Formula	Symmetry	Method	Mean Bader basin volume (Pd) [Å³]	Mean Bader basin volume (Ga) [Å³]	Mean Bader basin volume (As) [Å³]
Pd5GaAs	P4/mmm	r2SCAN meta-GGA	16.3	12.2	14.3